Computed values

GFN1-xTB (tight binding) run on trigonal CSi3 (P3m1, trigonal) finished: volume = 16.3 Å³/atom
SevenNet-l3i5 (machine-learned potential) run on L12 NbZn3 (Pm-3m) finished: bulk modulus = 129 GPa
PBE+rVV10L run on hexagonal MoWS2Te2 (P-6m2, hexagonal) (remark: doubtful: the gap is so narrow that the bands may be crossed or inverted) finished: calculated smallest direct gap = 0.394 eV
DFT (LDA) run on vacancy-ordered double perovskite cesium hexabromostannate (Fm-3m, cubic) finished: formation energy = -1.68 eV/atom
SevenNet-l3i5+D3(BJ) (machine-learned potential) run on monoclinic ordered Hf0.5Ti0.5Br4 (P2, monoclinic) finished: shear modulus (Hill average) = 5.56 GPa, Young's modulus (Hill average) = 14.36 GPa, Poisson's ratio (Hill average) = 0.292
CHGNet 0.3.0 (machine-learned potential) run on tetragonal LiBiHf2O6 (lithium bismuth hafnium oxide) (I-42m, tetragonal) finished: volume = 13.2 Å³/atom
DFT (LDA) run on RuAg (P-6m2) (remark: doubtful) finished: magnetic moment = 0.00 μB/atom
DFT-r2SCAN run on Mo3S4Se2, sheet finished: calculated smallest direct gap = 1.825 eV
DFT-r2SCAN run on CdHgSe2 (P3m1), +1% biaxial strain in the (0001) plane, other dimensions held finished: mean distance to the nearest neighbour = 2.685 Å, shortest distance from Se to its first shell of neighbours = 2.678 Å, longest distance from Se to its first shell of neighbours = 2.702 Å
DFT (LDA) run on BiInSe3, sheet finished: calculated band gap = 0.00 eV
DFT-PBE run on monoclinic HfWSi4 (hafnium tungsten silicide) (C2/m, monoclinic) finished: density = 8.764 g/cm³, mean distance to the nearest neighbour = 2.655 Å, lattice constant a = 8.803 Å, lattice constant b = 3.256 Å, lattice constant c = 6.752 Å, β of the conventional cell = 111.6 °
optB88-vdW run on tetragonal intermetallic MnPtCo2 (P4mm, tetragonal) finished: density of states within about 0.2 eV of the Fermi level = 1.228 states/eV per atom, spin polarisation near the Fermi level = -18.78 %, largest spin moment on one atom = 3.190 μB
DFT-PBE run on monoclinic Pb6S3SeTe2 (C2/m, monoclinic), +1% biaxial strain in the (100) plane finished: lattice constant a = 14.55 Å, lattice constant b = 4.446 Å, lattice constant c = 12.59 Å, density = 7.569 g/cm³, mean distance to the nearest neighbour = 3.065 Å, shortest distance from Se to its first shell of neighbours = 3.138 Å
PET-OMat-S (machine-learned potential) run on trigonal Pb2ZnS2Se (P-3m1, trigonal) finished: formation energy = -0.47 eV/atom
DFT-r2SCAN run on cadmium iodide, sheet finished: electron affinity = 3.75 eV
DFT-r2SCAN run on NiCo5Pd2 (P3m1) finished: magnetic moment = 1.28 μB/atom
DFT-r2SCAN run on orthorhombic KAlTi2O6 (potassium aluminum titanium oxide) (Amm2, orthorhombic), on the lattice of KAlZr2O6 finished: electron effective mass = 2.10 m_e
LAK run on cubic Sn2ScTaO6 (tin scandium tantalum oxide) (Fm-3m, cubic) finished: calculated smallest direct gap = 2.451 eV
DFT-PBEsol run on cubic HfNF (F-43m, cubic), -1.2% uniaxial strain along [111] finished: energy relative to the unstrained cell = 0.724 meV/atom, uniaxial stress, positive in tension = -1.694 GPa
MACE-MPA-0 (machine-learned potential) run on CGeSi14 (P-42m) finished: volume = 19.1 Å³/atom
DFT (LDA) run on tetragonal SrPbTi2O6 (strontium lead titanium oxide) (P4/mmm, tetragonal), +2% biaxial strain in the (001) plane (remark: doubtful) finished: hole mass (harmonic mean over directions) = 1.695 m_e
SevenNet-l3i5 (machine-learned potential) run on tetragonal intermetallic Sr5Hg4Al (P4/mmm, tetragonal) finished: volume = 32.1 Å³/atom
DFT-PBE run on ZrWSe4 (Pc) finished: calculated band gap = 0.00 eV
PET-OMat-S (machine-learned potential) run on fct CoPt finished: bulk modulus = 152 GPa